Simulation summary

[LDA] Mg2Ir3Zn6, (100) film, about 9 Å thick (on the ordered crystal's own axes), with In for the outermost Mg: WF = 4.16 eV
[r2SCAN+D3(BJ)-ATM] Sc4Ga2O [I4/mmm], (100) surface, film thickness 8.4 Å: WF = 3.06 eV
[r2SCAN+rVV10] copper diselenide (CuSe2) [P6_3/mmc], (10-10) surface, film thickness 9.8 Å: WF = 5.24 eV
[HSE06] B2 VRu, (110) surface, film thickness 8.4 Å: WF = 4.70 eV
[r2SCAN] Pd4AuSn [C2/m], (110) surface, film thickness 3.6 Å: WF = 4.58 eV
[BEEF-vdW] TiMo2Al2, film with its surfaces parallel to the (100) planes, ≈10-Å-thick layer with the outermost Al substituted by Ge, indices in the ordered crystal's lattice basis: WF = 4.60 eV
[LDA] HfIrGe [P6_3mc], (10-10) surface, film thickness 11.0 Å (remark: doubtful: the cells may differ in a second way, such as a distortion that only some of them made, so their differences needn't come from the stated change): WF = 4.99 eV
[HSE06] LaTa2Ru3 [P4/mmm], (110) surface, film thickness 6.6 Å: WF = 3.83 eV
[BEEF-vdW] PtNi3Al4 [I4/mmm], (100) surface, film thickness 4.1 Å: WF = 4.95 eV
[r2SCAN] CoCuSn2 [P-6m2], (11-20) surface, film thickness 8.0 Å (remark: doubtful): WF = 4.57 eV
[PBEsol] cobalt phosphosulphide (CoPS) [Pmn2_1], (010) surface, film thickness 4.4 Å: WF = 5.20 eV
[HSE12s] ZrV2Ga4 [I4/mmm], (101) surface, film thickness 12.0 Å: WF = 4.62 eV
[HSE12s] Au3Ag4 [Immm], (010) surface, 8.2 Å film: WF = 4.30 eV
[HSE12s] Y5Cu4Ga [P4/mmm], (110) surface, film thickness 9.7 Å: WF = 3.31 eV
[HISS] La4GaSb [C2/c], (100) surface, film thickness 8.2 Å: WF = 2.62 eV
[HSE12s] Mo3N2 [R-3m], (10-11) surface, film thickness 4.9 Å: WF = 4.51 eV